Simulation summary

Calculations on PuIn2 (Cmmm) (+0.75% biaxial strain in the (100) plane) with PBEsol (remark: not the ground state) yield a distance from plutonium to the furthest atom in its first coordination sphere of 3.355 angstrom and a (100) out-of-plane strain of -0.587 %.